Computed values

r2SCAN gives interstitial Mg in amorphous Ta2O5 (q = +2, average of the lowest-energy sites of the cells) (remark: this method missed its lab check; a learned potential made the glass) a shortest interatomic distance from Mg of 1.99 angstrom. r2SCAN predicts that Mg on Cd's site at the Cd core of the 30° Shockley partial in CdTe (F-43m) (Burgers vector 1/6⟨112⟩, line along ⟨110⟩, glide plane (111), core structure: glide set, unreconstructed, one defect per 18.5 Å of line) has a nearest-neighbor distance of Mg at the dislocation core, charge state 0 of 2.77 angstrom, a q_Löwdin(Mg) at the dislocation core, defect charge q = 0 of 1.36 e, a lowest-energy site to core center distance (q = 0) of 4.6 angstrom and an excess Voronoi volume, in the undecorated dislocation core, of the lowest-energy site for defect charge 0 of -2.0 %. PBEsol predicts that Al-site Mg impurity at the 60° dislocation (b = 1/2⟨110⟩) in aluminum (Fm-3m) (slip vector 1/2⟨110⟩ on (111), line sense along ⟨110⟩, one defect per 8.5 Å of dislocation length) has a Mg nearest-neighbour distance at the dislocation core of 2.8 angstrom, a Loewdin partial charge of the magnesium atom at the dislocation core of 1.46 e, a distance of the lowest-energy site from the dislocation core centre of 2.8 angstrom and an excess Voronoi cell volume at its preferred segregation site in the solute-free core of 8.2 %. r2SCAN gives one extra Mg atom in 7% F fluorosilicate glass (SiOF) (q = 0, average of the lowest-energy sites of the cells) (remark: this method missed its lab check; the glass is a bond-switching model) a shortest interatomic distance from Mg of 1.85 angstrom. r2SCAN gives As-core undissociated 60° dislocation with Mg on the Ga site, in gallium arsenide (F-43m) (Burgers vector 1/2⟨110⟩, line along ⟨110⟩, glide plane (111), core structure: glide set, with a 5/7 ring and a single period, one defect per 16.0 Å of line) a nearest-neighbor distance of Mg at the dislocation core, charge state -1 of 2.58 angstrom, a q_Löwdin(Mg) at the dislocation core, defect charge q = -1 of 1.41 e, a lowest-energy site to core center distance (q = -1) of 3.8 angstrom and an excess Voronoi volume, in the undecorated dislocation core, of the lowest-energy site for defect charge -1 of 10.9 %. r2SCAN predicts that interstitial Mg at the perfect basal screw dislocation in GaN (P63mc) (Burgers vector 1/3⟨11-20⟩, line along ⟨11-20⟩, core structure: shuffle set, in the middle of a six-membered ring, one defect per 12.7 Å of line) has a nearest-neighbor distance of Mg in bulk, q = +2 of 2.03 angstrom and a Löwdin charge of Mg in the bulk, charge state +2 of 1.74 e. r2SCAN gives an interstitial Mg atom in a-SiC:H with 42% H (q = +1, average of the lowest-energy sites of the cells) (remark: this method missed its lab check; the glass is a bond-switching model; charge or spin leaves the guest in some cells) a shortest interatomic distance from Mg of 2.10 angstrom. r2SCAN predicts that an extra Mg atom in organosilicate glass (SiCOH) with CH2 as a quarter of its bridges (q = 0, average of the lowest-energy sites of the cells) (remark: this method missed its lab check; the glass is a bond-switching model) has a shortest interatomic distance from Mg of 1.73 angstrom. r2SCAN predicts that magnesium on a ruthenium site at an antiphase domain boundary lying on (110) in ruthenium aluminide (Pm-3m) (R = 1/2[1-11], after in-plane sliding away from the ideal structure) has a nearest-neighbor distance of Mg on the site nearest the fault plane of 2.676 angstrom, a Q_Bader(Mg), far from the fault of 1.57 e, a distance between Mg and its closest neighboring atom, far from the fault of 2.727 angstrom and a defect relaxation volume away from the fault, in the bulk-like region of 5.5 Å^3. r2SCAN gives Mg_Si at the 90° Shockley partial in silicon (Fd-3m) (Burgers vector 1/6⟨112⟩, line along ⟨110⟩, glide plane (111), core structure: glide set, with the double-period reconstruction, one defect per 15.4 Å of line) a nearest-neighbor distance of Mg at the dislocation core, charge state 0 of 2.48 angstrom, a q_Löwdin(Mg) at the dislocation core, defect charge q = 0 of 1.41 e, a lowest-energy site to core center distance (q = 0) of 0.9 angstrom and an excess Voronoi volume, in the undecorated dislocation core, of the lowest-energy site for defect charge 0 of 0.8 %. r2SCAN gives an extra Mg atom in densified amorphous SiO2 (charge +2, mean over cells' lowest sites) (remark: this method missed its lab check; the glass is a bond-switching model) a shortest interatomic distance from Mg of 2.01 angstrom. r2SCAN gives interstitial Mg in amorphous In2O3 (q = +2, average of the lowest-energy sites of the cells) (remark: this method missed its lab check; a learned potential made the glass) a shortest interatomic distance from Mg of 1.96 angstrom. r2SCAN predicts that magnesium on the aluminum sublattice at a threading mixed dislocation with b = 1/3⟨11-23⟩ in aluminum nitride (P63mc) (b = 1/3⟨11-23⟩, line direction [0001], slip plane (1-100), lowest-energy core found, one defect every 10.0 Å along the line) has a nearest-neighbor distance of Mg at the dislocation core, charge state -1 of 2.1 angstrom, a q_Löwdin(Mg) at the dislocation core, defect charge q = -1 of 1.63 e, a lowest-energy site to core center distance (q = -1) of 3.8 angstrom and an excess Voronoi volume, in the undecorated dislocation core, of the lowest-energy site for defect charge -1 of 15.1 %. r2SCAN gives interstitial Mg in amorphous MgSiO3 (q = 0, average of the lowest-energy sites of the cells) (remark: this method missed its lab check; a learned potential made the glass) a shortest interatomic distance from Mg of 1.90 angstrom. PBEsol predicts that Mg solute substituting for W at the edge dislocation with Burgers vector 1/2⟨111⟩ in tungsten (Im-3m) (slip vector 1/2⟨111⟩ on (110), line sense along ⟨112⟩, one defect per 7.7 Å of dislocation length) has a shortest interatomic distance to Mg in the bulk crystal of 2.77 angstrom and a Löwdin charge of Mg in the bulk of 1.20 e. r2SCAN gives interstitial Mg in amorphous Si3N4 (q = +2, average of the lowest-energy sites of the cells) (remark: this method missed its lab check; a learned potential made the glass; the guest binds to a flaw of the glass in some cells) a shortest interatomic distance from Mg of 2.02 angstrom.